First-principles data

We ran the study of adsorption in HSE06+D4 (starting from r²SCAN's structures) on the (111) surface of Ba2Si (Fm-3m) and found that its adsorption energy of S by HSE06+D4 is -2.61 eV.
When the (010) surface of Zn2SnGeN4 (Pc) is calculated with the study of adsorption in HSE06+D4 (starting from r²SCAN+rVV10's structures), the adsorption energy of S by HSE06+D4 is -0.41 eV.
When a (0 1 0) slab of MgIn2SnN4 (Pc) is calculated with the study of adsorption in HSE06+D4 (starting from r²SCAN+rVV10's structures), the adsorption energy of S by HSE06+D4 is -0.50 eV.
We ran the study of adsorption in HSE06+D4 (starting from r²SCAN's structures) on a (0 0 1) slab of Pt8Ge5As3Se8 (P1) and found that its adsorption energy of S by HSE06+D4 is -0.52 eV.